LDA predicts that a (110)-oriented surface of tetragonal Zr₄CrZn₃ [No. 123] (slab thickness = 9.3 Å) has a density of states within about 0.2 eV of the Fermi energy of 0.955 states/eV per atom, a spin polarisation of the electronic states near the Fermi level of -15.65 % and a largest atomic spin magnetic moment of 1.868 μB.
HSE06 gives a (110)-oriented surface of monoclinic Nb₂Mo₂CN₃ [No. 10] (slab thickness = 10.2 Å) an electron work function of 3.69 eV.
GFN1-xTB (tight binding) gives orthorhombic TaW₃Se₈ [No. 25] a density of states within about 0.4 eV of the Fermi energy of 0.352 states/eV per atom.
PBEsol gives Se substituting for O in Ba2ZrSnO6 [Fm-3m] (1 in 24) a substitutional energy of 5.39 eV.